Computed values

zinc-blende InP [F-43m], -1% biaxial strain in the (001) plane | PET-OMat-S (machine-learned potential) | lowest zone-center optical phonon frequency (negative if imaginary) 286.1 cm^-1
tetragonal NiCu2Ag [P4/mmm, no. 123] | DFT-PBEsol | E_form 0.13 eV/atom
rock salt GaAs [Fm-3m, no. 225] | SCAN | bulk modulus K 83 GPa; vs experiment: GaAs (F-43m): bulk modulus = 75.5 GPa
monoclinic CdMnTe2 [Cm, no. 8], ε_biax = -0.75% in the (001) plane | DFT-PBEsol | maximum local spin moment 4.104 Bohr magnetons | strain energy 0.765 meV per atom | mean in-plane stress (negative in compression) -0.491 GPa
cubic Zr3Sn [Fm-3m, no. 225], +4.5% strain applied along the [111] axis | PBE+SOC | DOS within ~0.2 eV of E_F 1.467 states/eV per atom | Fermi-surface average of v_F 2.111 10⁵ m/s
monoclinic Pd2Ni2GeSi3 [Pm, no. 6], +0.75% strain applied along the [001] axis | DFT-PBE | volume per atom 14.1 Å^3/atom
hexagonal Co4GeBi [P-6m2, no. 187] | DFT-PBE | spin polarisation near the Fermi level -40.56 % | maximum local spin moment 1.120 Bohr magnetons
rhombohedral Ni4GeSi3 [R3, no. 146], ε_biax = -1% in the (0001) plane | DFT-PBE | volume per atom 11.9 Å^3/atom
CrSO4F [C2/c] | PBE+U | E_form -2.21 eV/atom
rhombohedral AgZrS2 [R3m, no. 160] | DFT (LDA) | E_form -1.23 eV/atom
orthorhombic Hf2ZrMoO8 [Pmm2, no. 25] | DFT-PBE (remark: doubtful) | electron band mass 1.34 m0
monoclinic CdHg5S6 [Pm, no. 6] | DFT-PBE | lattice constant a 7.321 Å | cell parameter along the b axis 4.232 Å | unit-cell edge length c 10.36 Å | ρ_calc 6.766 g/cc | mean nearest-neighbour (NN) spacing 2.586 Å | angle between the a and c axes of the conventional cell 90.05 degrees